Calculated properties

When polar o-phase HfO₂ with Ce replacing 12.5% of the cations plane by plane, in adjacent cation planes normal to its a axis (unclamped Hf₂₈Ce₄O₆₄ supercell, homogeneous polarization inversion via centrosymmetric Pbcm, O shifting across the cation planes) is calculated with DFT (r2SCAN) (remark: the same calculation in r2SCAN+rVV10 missed its lab check; real films switch at far lower fields), the intrinsic switching field from the maximum slope of the energy path, forward is 16.5 MV/cm and the backward intrinsic coercive field (maximum-slope estimate from the switching path) is 16.5 MV/cm. When wurtzite AlN with Er on 33.3% of the cation sites (stress-free, one quasi-random Al32Er16N48 cell, uniform polarization reversal through the layered hexagonal structure) is calculated with DFT (r2SCAN) (remark: the same calculation in r2SCAN+rVV10 missed its lab check; real films switch at far lower fields), the intrinsic switching field from the maximum slope of the energy path, forward is 23.9 MV/cm and the backward intrinsic coercive field (maximum-slope estimate from the switching path) is 24.9 MV/cm.